Within r2SCAN+rVV10 with independent particles and HSE06's gap, at long wavelengths, stannite Cu2ZnSiTe4 (I-42m) is found to have a long-wavelength birefringence in the independent-particle approximation of 0.123 and an index of refraction n(λ → ∞) at the independent-particle level of 3.16.

Within r2SCAN+U, VOF2 (Cc, monoclinic) is found to have a B0 of 27 GPa.

Cu6Mn9O20 (Cm, monoclinic) was studied in Meep, on r2SCAN+U with the gap of HSE06, where its wire-grid polarizer extinction ratio at 365 nm equals 12.0 dB and its TM transmittance of the wire-grid polarizer at 365 nm equals 70 %.

Within r2SCAN meta-GGA, the (221) surface of Fe2Pd5 (C2/c) is found to have a surface formation energy of 1.70 J/m2.

La2Fe2S5 (Cmc21, orthorhombic) was studied in r2SCAN meta-GGA, where its density equals 4.90 g/cm^3, its energy above the convex hull of competing phases equals 23 meV/atom and its E_coh per atom equals 5.17 eV atom⁻¹. Measurements on La2Fe2S5 (Cmc21) find a density of 4.76 g/cm³ (directly measured density).

Within harmonic phonons (r2SCAN+U, with PBEsol+U's Born charges), Cu3MgV4O14 (P1, triclinic) is found to have a r2SCAN+U rms vibrational amplitude of Cu per Cartesian direction at 298 K of 0.103 Å and a centroid of the Cu partial vibrational DOS (r2SCAN+U) of 194 cm-1.

Within r2SCANh, α-quartz-type GaAsO4 (P3121, trigonal) is found to have a low-frequency dielectric constant of 5.8.

Within r2SCAN, for the best-conducting or the mean polarisation, La4HfN5 (C2/m) is found to have an energy of the lowest-lying plasmon mode for the most conducting or the mean polarization of 1.26 eV.